DFT results

tetragonal Cu4Zn3Ga (P4/mmm)
functional: r2SCAN meta-GGA
median-to-maximum ratio of the plasma frequencies along the three principal axes: 1
solar absorptance of a flat surface: 23 %
visible light transmission (VLT) at 10 nm film thickness: 31 %
−ε1/ε2 at 633 nm: 0.35
reflectance (633 nm): 48 %
633 nm reflectivity contrast between light polarizations: 0 points

orthorhombic NdAgZn2 (Pnma)
functional: r2SCAN meta-GGA
median-to-maximum ratio of the plasma frequencies along the three principal axes: 0.89
solar absorptance of a flat surface: 37 %
visible light transmission (VLT) at 10 nm film thickness: 27 %
−ε1/ε2 at 300 nm: 0.287
reflectance (300 nm): 47 %
300 nm reflectivity contrast between light polarizations: 3 points

rhombohedral CrTi3Te6 (R-3)
functional: r2SCAN meta-GGA
median-to-maximum ratio of the plasma frequencies along the three principal axes: 1
solar absorptance of a flat surface: 58 %
visible light transmission (VLT) at 10 nm film thickness: 39 %
−ε1/ε2 at 633 nm: 0.00
reflectance (633 nm): 41 %
633 nm reflectivity contrast between light polarizations: 13 points

HfSb (Cmcm)
functional: r2SCAN meta-GGA
median-to-maximum ratio of the plasma frequencies along the three principal axes: 0.97
solar absorptance of a flat surface: 50 %
visible light transmission (VLT) at 10 nm film thickness: 24 %
−ε1/ε2 at 633 nm: 0.00
reflectance (633 nm): 49 %
633 nm reflectivity contrast between light polarizations: 6 points

CaLaGe3 (Cmcm)
functional: r2SCAN meta-GGA
median-to-maximum ratio of the plasma frequencies along the three principal axes: 0.68
solar absorptance of a flat surface: 48 %
visible light transmission (VLT) at 200 nm film thickness: 0.00 %
−ε1/ε2 at 555 nm: 0.00
reflectance (555 nm): 43 %
555 nm reflectivity contrast between light polarizations: 25 points

Mn2Fe3Al4 (P-3m1)
functional: r2SCAN meta-GGA
median-to-maximum ratio of the plasma frequencies along the three principal axes: 0.99
solar absorptance of a flat surface: 42 %
visible light transmission (VLT) at 200 nm film thickness: 0.00 %
−ε1/ε2 at 555 nm: 0.00
reflectance (555 nm): 42 %
555 nm reflectivity contrast between light polarizations: 5 points

NaCd3 (Fm-3m)
functional: r²SCAN+rVV10
median-to-maximum ratio of the plasma frequencies along the three principal axes: 1
solar absorptance of a flat surface: 16 %
visible light transmission (VLT) at 10 nm film thickness: 25 %
−ε1/ε2 at 633 nm: 2.45
reflectance (633 nm): 88 %
633 nm reflectivity contrast between light polarizations: 0 points

tetragonal Pr2NdSi2 (P4/mbm)
functional: r2SCAN meta-GGA
median-to-maximum ratio of the plasma frequencies along the three principal axes: 0.98
solar absorptance of a flat surface: 48 %
visible light transmission (VLT) at 10 nm film thickness: 32 %
−ε1/ε2 at 633 nm: 0.00
reflectance (633 nm): 48 %
633 nm reflectivity contrast between light polarizations: 4 points

cubic YZr2Sn (Fm-3m)
functional: r2SCAN meta-GGA
median-to-maximum ratio of the plasma frequencies along the three principal axes: 1
solar absorptance of a flat surface: 43 %
visible light transmission (VLT) at 200 nm film thickness: 0.00 %
−ε1/ε2 at 555 nm: 0.06
reflectance (555 nm): 49 %
555 nm reflectivity contrast between light polarizations: 0 points

Ca2LaCu6 (Imma)
functional: r2SCAN meta-GGA
median-to-maximum ratio of the plasma frequencies along the three principal axes: 0.98
solar absorptance of a flat surface: 35 %
visible light transmission (VLT) at 200 nm film thickness: 0.00 %
−ε1/ε2 at 555 nm: 0.50
reflectance (555 nm): 58 %
555 nm reflectivity contrast between light polarizations: 11 points

Hf2InC MAX phase
functional: r²SCAN+rVV10
median-to-maximum ratio of the plasma frequencies along the three principal axes: 1
solar absorptance of a flat surface: 48 %
visible light transmission (VLT) at 200 nm film thickness: 0.00 %
−ε1/ε2 at 555 nm: 0.00
reflectance (555 nm): 48 %
555 nm reflectivity contrast between light polarizations: 3 points

monoclinic Nd5Co2O12 (C2/m)
functional: r2SCAN meta-GGA
remark: only rough, in a semimetal
median-to-maximum ratio of the plasma frequencies along the three principal axes: 0.64

Co5Al4Si (P4/mmm)
functional: r2SCAN meta-GGA
median-to-maximum ratio of the plasma frequencies along the three principal axes: 1
solar absorptance of a flat surface: 49 %
visible light transmission (VLT) at 10 nm film thickness: 34 %
−ε1/ε2 at 633 nm: 0.00
reflectance (633 nm): 44 %
633 nm reflectivity contrast between light polarizations: 1 points

monoclinic Ta2Cr2C3 (C2/m)
functional: r2SCAN meta-GGA
median-to-maximum ratio of the plasma frequencies along the three principal axes: 0.92
solar absorptance of a flat surface: 45 %
visible light transmission (VLT) at 200 nm film thickness: 0.00 %
−ε1/ε2 at 555 nm: 0.00
reflectance (555 nm): 51 %
555 nm reflectivity contrast between light polarizations: 7 points

Ti2Ta2In (I4/mmm)
functional: r2SCAN meta-GGA
median-to-maximum ratio of the plasma frequencies along the three principal axes: 1
solar absorptance of a flat surface: 42 %
visible light transmission (VLT) at 200 nm film thickness: 0.00 %
−ε1/ε2 at 555 nm: 0.10
reflectance (555 nm): 51 %
555 nm reflectivity contrast between light polarizations: 4 points

hexagonal TaRu3 (P-6m2)
functional: r2SCAN meta-GGA
median-to-maximum ratio of the plasma frequencies along the three principal axes: 1
solar absorptance of a flat surface: 29 %
visible light transmission (VLT) at 200 nm film thickness: 0.00 %
−ε1/ε2 at 555 nm: 0.14
reflectance (555 nm): 70 %
555 nm reflectivity contrast between light polarizations: 3 points

monoclinic CdSnSbAs (Cc)
functional: r²SCAN+rVV10
remark: only rough, in a semimetal
median-to-maximum ratio of the plasma frequencies along the three principal axes: 0.73

Nb4NiGe (P4/mcc)
functional: r²SCAN+rVV10
median-to-maximum ratio of the plasma frequencies along the three principal axes: 0.65
solar absorptance of a flat surface: 40 %
visible light transmission (VLT) at 10 nm film thickness: 17 %
−ε1/ε2 at 633 nm: 0.00
reflectance (633 nm): 60 %
633 nm reflectivity contrast between light polarizations: 0 points

tetragonal Sc3TiPd4 (P4/mmm)
functional: r2SCAN meta-GGA
median-to-maximum ratio of the plasma frequencies along the three principal axes: 1
solar absorptance of a flat surface: 38 %
visible light transmission (VLT) at 10 nm film thickness: 58 %
−ε1/ε2 at 633 nm: 0.91
reflectance (633 nm): 60 %
633 nm reflectivity contrast between light polarizations: 1 points

cubic Nb2WMo (Fm-3m)
functional: r2SCAN meta-GGA
median-to-maximum ratio of the plasma frequencies along the three principal axes: 1
solar absorptance of a flat surface: 32 %
visible light transmission (VLT) at 200 nm film thickness: 0.00 %
−ε1/ε2 at 555 nm: 0.00
reflectance (555 nm): 53 %
555 nm reflectivity contrast between light polarizations: 0 points

cubic SrPd6P2 (Pa-3)
functional: r2SCAN meta-GGA
median-to-maximum ratio of the plasma frequencies along the three principal axes: 1
solar absorptance of a flat surface: 47 %
visible light transmission (VLT) at 10 nm film thickness: 32 %
−ε1/ε2 at 532 nm: 0.00
reflectance (532 nm): 45 %
532 nm reflectivity contrast between light polarizations: 0 points

tetragonal Sc2MgGa2 (P4/mbm)
functional: r2SCAN meta-GGA
median-to-maximum ratio of the plasma frequencies along the three principal axes: 0.73
solar absorptance of a flat surface: 42 %
visible light transmission (VLT) at 10 nm film thickness: 34.7 %
−ε1/ε2 at 555 nm: 0.42
reflectance (555 nm): 55 %
555 nm reflectivity contrast between light polarizations: 27 points

BiAs2Te3 (P-3m1)
functional: r²SCAN+rVV10
remark: only rough, in a semimetal
median-to-maximum ratio of the plasma frequencies along the three principal axes: 1

cubic Pd7Te (Fm-3m)
functional: r2SCAN meta-GGA
median-to-maximum ratio of the plasma frequencies along the three principal axes: 1
solar absorptance of a flat surface: 34 %
visible light transmission (VLT) at 10 nm film thickness: 20 %
−ε1/ε2 at 633 nm: 0.46
reflectance (633 nm): 66 %
633 nm reflectivity contrast between light polarizations: 0 points